First-principles data

Nb3MoCN2 (I4mm), (100) surface, 6.5 Å film | PBEsol (remark: doubtful) | density of states within about 0.2 eV of the Fermi level 0.596 states/eV per atom